Computed values

isolated neutral Ta–Hg diatomic system, lowest electronic state found by scalar-relativistic r²SCAN -> E(HOMO) at a distance of 2.8 Å -4.28 eV